Compound & Symmetry & Method & Energy of formation [eV/atom] & measured \\
\hline
BiCo2Sc5 & P4/mmm & r2SCAN+rVV10 & -0.40 & - \\
InAuNb6 & Pm-3 & DFT (r2SCAN) & -0.08 & - \\
TiVWB6 & P-6m2 & DFT (r2SCAN) & -0.68 & - \\
HfY4N5 & I4/m & DFT (r2SCAN) & -1.97 & - \\
Bi2GeO5 & Cmc2_1 & DFT (r2SCAN) & -1.53 & - \\
scandium oxide (Sc2O3) & R-3c & DFT (r2SCAN) & -3.82 & Sc2O3 (cubic, Ia-3): formation enthalpy = -1909 kJ/mol, or -3.957 eV/atom \\
Fe2LaRaO5 & P4/mmm & hybrid DFT (HSE06) & -2.42 & - \\
BeRu2Ta & Fm-3m & DFT (r2SCAN) & -0.41 & - \\